{"formula": "Sr2RhGa6", "sg": "P-3m1", "xc": "r2SCAN", "absorptive part of the interband relative permittivity at 0.5 eV": 73, "absorptive part of the interband relative permittivity at 0.75 eV": 61, "absorptive part of the interband relative permittivity at 1 eV": 58, "absorptive part of the interband relative permittivity at 1.25 eV": 48, "absorptive part of the interband relative permittivity at 1.5 eV": 34, "absorptive part of the interband relative permittivity at 2 eV": 18}